{"formula": "HfBi2SrSO5", "sg": "#1", "xc": "BEEF-vdW", "remark": "doubtful: it includes the strain energy of another functional's geometry", "energy of mixing from SrBi2HfO6 and SrBi2HfS6 in the R3 structure [meV/atom]": -10.32}